DD-r2SCAN predicts that Ba_Zr in m-zirconium dioxide (spin magnetic moments of 1 and 0 μB in charge states +1 and 0, respectively) (remark: the same atoms are lower as another defect) has a trap level E_t − E_v (1+/0) of 1.14 eV and a trap depth E_c − E_t (1+/0) of 4.87 eV.
r2SCAN on HSE06 geometries predicts that Cr_Ti in rutile titania [P42/mnm, no. 136] (charge 0, spin 1, about C2 symmetry, nucleus: Cr with 6 O at 1.76 to 2.08 Å, part of the defect and with the most spin) (remark: not checked against measurements) has a nuclear quadrupole coupling e²qQ/h of ⁵³Cr of 27.5 MHz.
LAK on r2SCAN geometries predicts that a Zn atom (bonded to 4 O; 3.07 Å from the defect) at an O vacancy holding one H (charge -1; as H on metal; the missing O was bonded to 3 In; nearest metals In at 1.7 Å, In at 1.7 Å, In at 2.2 Å, Zn at 3.1 Å and Zn at 3.3 Å) in a-InGaZnO4 at a low density of 4.75 g/cm³ (remark: such values missed their lab check; a learned potential made the glass; it may ionize in a larger cell; metals trap two of the electrons, and in HSE06 such forms are almost never as stable as charge +1) has a ⁶⁷Zn quadrupolar coupling constant C_Q of 10.8 MHz.
HSE06 on r2SCAN geometries predicts that a Zn atom (bonded to 4 O; 3.37 Å from the defect) at interstitial H (charge -1; as a hydroxyl; nearest metals Ga at 2.4 Å, Ga at 2.5 Å, In at 2.6 Å, In at 2.9 Å and Ga at 3.3 Å) in amorphous In-Ga-Zn oxide (In:Ga:Zn = 3:2:1) (remark: such values missed their lab check; a learned potential made the glass; metals trap two of the electrons, and in HSE06 such forms are almost never as stable as charge +1) has a ⁶⁷Zn quadrupolar coupling constant C_Q of 29.3 MHz.
DD-r2SCAN predicts that W on Hf's site next to interstitial H in monoclinic HfO2 [P21/c] (net spin 1 μB at charge +2 and 2 μB at charge +1, in a metastable form at charge +1) (remark: the pair isn't bound at some charges; the host also self-traps holes; from an extrapolated curve; such barriers missed their lab check, and real ones can be far lower) has a classical h⁺ capture barrier (CCD curve crossing, q_initial = +1) of 1.71 eV.
optB86b-vdW on r2SCAN geometries gives iridium diffusing by the vacancy mechanism in rhodium silicide [Pnma, no. 62] (at a Rh lattice site with a paired Rh vacancy, cell axes ordered b < a < c) (remark: the same calculation in r2SCAN missed its lab check) an E_a for diffusion at constant c_v of 2.71 eV.
r2SCAN+rVV10 predicts that the band of the symmetric Si-N stretch of NH bonded to two Si (mixed with the antisymmetric Si-O stretch of O bonded to C and Si; the lower in wavenumber of 2 such; one mode per cell) at the reacting site after the step N-H* + Si(nPr)(OMe)3 → N-Si(nPr)(OMe)2* + MeOH on β-Si3N4(0001) with 6.0 NH2 and 6.0 NH per nm² (1.5 nm² cell) (remark: not checked against measurements; the product may have lower forms) has an IR intensity per cell with the field normal to the surface of 9.6 km/mol.
r2SCAN with a full core hole predicts that an O atom (neighbours Ga at 1.78 Å (which has 4 O), Ga at 1.79 Å (4 O)) in amorphous oxide of In and Ga in the atomic ratio 1:5 (no defects, quench #6, broadening = 1 eV, energy calibrated to expt. ZnO peak) (remark: such values missed their lab check; a learned potential made the glass) has an O K-edge onset energy (σ = 0.25 Mb) of 531.62 eV, a center of mass of the O K-edge XAS spectrum between 528 and 548 eV of 538.35 eV, an E_peak (O K-edge XAS, peak 1 of 4) of 533.5 eV, an E_peak (O K-edge XAS, 2nd of 4 peaks) of 534.9 eV, an O K-edge absorption peak energy (3rd of 4 peaks) of 537.9 eV and an O K-edge XAS peak position (4th of 4 peaks) of 544.0 eV.
binary-encounter-Bethe (BEB) theory on G0W0 levels//ωB97X-D3(BJ) predicts that gaseous Te(OMe)2 (name: dimethoxotellurium) (remark: not checked against measurements) has an electron energy E_max at peak ionization cross section of 73 eV.
HISS gives C_O in rutile stannic oxide [P42/mnm, no. 136] (spin magnetic moments of 0 and 1 μB in charge states 0 and -1, respectively) (remark: one charge is never the lowest (negative U); a lower electronic state was found; this method missed its lab check) a trap level E_t − E_v (0/1-) of 2.76 eV and a trap depth E_c − E_t (0/1-) of 1.29 eV.
harmonic transition-state theory on rev-vdW-DF2 predicts that the reaction Ir(C2H4)2(acac)* → Ir(C2H4)(acac)* + C2H4* on Ir(211) precovered with 7.7 O per nm² (1.82 nm² cell, acac: acetylacetonate) (remark: this method missed its lab check on clean surfaces' barriers; DFT didn't follow the whole path; may be too fast, as any rise to the separated fragments isn't counted) has a decadic logarithm of the forward rate coefficient in s⁻¹ at 200 °C of 3.7, a decadic logarithm of the forward rate coefficient in s⁻¹ at 300 °C of 5.3, a decadic logarithm of the forward rate coefficient in s⁻¹ at 400 °C of 6.4 and a log10 of the unblocked reaction probability per gas-surface encounter at 300 °C (no blocking by the layer) of 0.0.
r²SCAN predicts that zinc-doped InAlP2 (P-4m2) containing 3.4×10²⁰ cm⁻³ of substitutional Zn_Al (3.12% of that sublattice) (ordered-alloy model without spin-orbit coupling, periodic arrangement of neutral dopant atoms, undoped bulk r2SCAN cell dimensions) (remark: the same calculation in HSE06 missed its lab check) has a theoretical Δ(E_C − E_V) of the pristine host with the same density p of jellium-compensated holes of 0.014 eV, a hole optical effective mass (undoped host, same hole concentration, jellium background) of 0.590 m_0 and an unscreened plasma energy of the undoped host at the same hole concentration with a jellium background of 0.892 eV.